compound & space group & system & theory & result \\
\hline
Ca2SnS4 & Pnma & (010) surface, ending in half a plane of Ca over S & r2SCAN+rVV10 & shift of the outer Ca atoms toward the vacuum, relative to the slab midplane -0.58 Å \\
C14H28CoN2O12(011) & No. 2 & top layer HO2, then H & r2SCAN+U+rVV10 & calculated forbidden gap width at the crystal surface 2.33 eV \\